DFT results

Task: estimate the DFT (r2SCAN) result for FeNiPdPt [Pmmm, orthorhombic].
Answer: mass per unit volume 12.89 g/cc, signed distance to the hull of all other phases (positive above) 21 meV per atom, E$_{coh}$ 4.99 eV/atom and total DOS at the Fermi energy 0.61 per eV per atom

Q: What does DFT (PBE) give for Cs2FeF6 [I4/mmm]?
A: The mass per unit volume is 3.74 g/cc, the signed distance to the hull of all other phases (positive above) is 15 meV per atom and the E$_{coh}$ is 3.94 eV/atom.

Q: What does DFT (r2SCAN) give for BaLaO$_5$Ti$_2$ [P4/mmm, tetragonal]?
A: The mass per unit volume is 6.17 g/cc, the signed distance to the hull of all other phases (positive above) is 7 meV per atom, the E$_{coh}$ is 6.54 eV/atom and the total DOS at the Fermi energy is 0.36 per eV per atom.

Q: What does DFT (r2SCAN) give for Cs$_2$Fe$_2$K$_4$O$_5$ [C2/m, monoclinic]?
A: The mass per unit volume is 3.72 g/cc and the E$_{coh}$ is 3.64 eV/atom.

Task: estimate the DFT (r2SCAN) result for LiTc [P-6m2].
Answer: mass per unit volume 6.19 g/cc, signed distance to the hull of all other phases (positive above) 287 meV per atom, E$_{coh}$ 3.63 eV/atom and total DOS at the Fermi energy 0.68 per eV per atom

Task: estimate the DFT (r2SCAN) result for AsBeNa [I4$_1$md, tetragonal] (spin-restricted).
Answer: mass per unit volume 3.32 g/cc, E$_{coh}$ 2.95 eV/atom and total DOS at the Fermi energy 0.15 per eV per atom
Measurements on AsBeNa (Ni2In type, P63/mmc) find a density of 3.16 g/cm³ (directly measured density).

Task: estimate the DFT (r2SCAN) result for Ti5Co8Be3 [Pm-3m].
Answer: mass per unit volume 6.73 g/cc, signed distance to the hull of all other phases (positive above) 55 meV per atom, E$_{coh}$ 4.85 eV/atom and total DOS at the Fermi energy 0.35 per eV per atom

Q: What does DFT (r2SCAN) give for C$_2$CrTi [P6$_3$/mmc, hexagonal]?
A: The mass per unit volume is 5.68 g/cc, the E$_{coh}$ is 6.28 eV/atom and the total DOS at the Fermi energy is 0.08 per eV per atom.

Q: What does DFT (r2SCAN) give for C$_2$TaTi [P4/mmm, tetragonal]?
A: The mass per unit volume is 9.85 g/cc, the signed distance to the hull of all other phases (positive above) is -1 meV per atom, the E$_{coh}$ is 7.87 eV/atom and the total DOS at the Fermi energy is 0.29 per eV per atom.

Task: estimate the DFT (r2SCAN) result for CsMnI3 [P63/mmc].
Answer: mass per unit volume 4.59 g/cc, signed distance to the hull of all other phases (positive above) -4 meV per atom and E$_{coh}$ 2.78 eV/atom

Q: What does DFT (r2SCAN) give for BaP$_2$Zn$_2$ [P6$_3$/mmc, hexagonal]?
A: The mass per unit volume is 4.27 g/cc, the signed distance to the hull of all other phases (positive above) is 262 meV per atom and the E$_{coh}$ is 2.93 eV/atom.

Task: estimate the DFT (r2SCAN) result for charge-ordered BaCo$_2$O$_5$Y.
Answer: mass per unit volume 6.25 g/cc and E$_{coh}$ 5.67 eV/atom